Calculations on the reaction CH3* + O* → CH2* + OH* on the Ir(100) surface with rev-vdW-DF2 (remark: this method missed its lab check; a lower minimum lies just before the saddle) yield an activation energy E_a (reference: reactants adsorbed separately) of 0.77 eV.

Calculations on the reaction MoH2Cp2* + H* → MoH2(Cp)* + CpH* on Mo(110) with optB88-vdW//rev-vdW-DF2 (remark: the same calculation in rev-vdW-DF2 missed its lab check; an adsorbate's ring lies on the surface, and has nearly left its metal; the saddle is only one stage's, and another may be higher; the barrier may be far too high, as the path may not begin at the reactant's lowest pose; DFT didn't follow the whole path) yield an activation energy E_a (reference: reactants adsorbed separately) of 1.01 eV.

With rev-vdW-DF2, we obtain for conversion of surface-bound cyclo[CCHCH(O)CHCH] to cyclo[CCCHCH(O)CH] by O adatoms, with OH* as co-product, on Rh(100) (remark: this method missed its lab check) an activation energy E_a (reference: reactants adsorbed separately) of 1.16 eV.